An O atom (bonded to 1 In, 1 Ga and 2 Zn; 3.38 Å from the defect) at an O vacancy holding two H (charge 0; as two H on metals; the missing O was bonded to 2 In, 1 Ga and 1 Zn; nearest metals Ga at 1.7 Å, Zn at 2.1 Å, In at 2.5 Å, In at 2.8 Å and Ga at 2.9 Å) in low-density a-InGaZnO₄ (ρ = 5.53 g/cm³) was studied in DFT-r2SCAN (remark: such values missed their lab check; a learned potential made the glass), where its nuclear quadrupole coupling constant C_Q of ¹⁷O equals 3.73 MHz and its η (EFG) equals 0.73.